DFT results

compound; space group; functional; remark; alloy formation enthalpy from the Amm2 parent compounds Cd4SSe3 and Hg4SSe3 [meV/atom]
orthorhombic ordered Cd0.25Hg0.75S0.25Se0.75; Amm2; DFT-LDA; doubtful: it includes the strain energy of another functional's geometry; -0.860
Cd3HgSSe3; Amm2; DFT-LDA; doubtful: it includes the strain energy of another functional's geometry; 5.590